amorphous InGaZnO4, In atom (bonded to 5 O; 1.82 Å from the defect) at an O vacancy (charge 0; the missing O was bonded to 3 In; nearest metals In at 1.7 Å, In at 1.8 Å, In at 2.1 Å, Zn at 3.1 Å and In at 3.2 Å) / r²SCAN (remark: such values missed their lab check, which had only other elements; a learned potential made the glass) / ¹¹⁵In quadrupolar coupling constant C_Q -136 MHz / electric-field-gradient (EFG) asymmetry η 0.78